compound; symmetry; theory; lowest optical phonon at the zone centre (negative if imaginary) [cm⁻¹]
TaCu; R-3m; MACE-MPA-0 (machine-learned potential); 84.24
Mn3CoSi4; R3; PET-OMat-S (machine-learned potential); 187.4
PdNi3Ge2Si2; Pm, monoclinic; MACE-MPA-0 (machine-learned potential); 107.6
LiCuCl2; P4/mmm, tetragonal; SevenNet-l3i5 (machine-learned potential); -30.65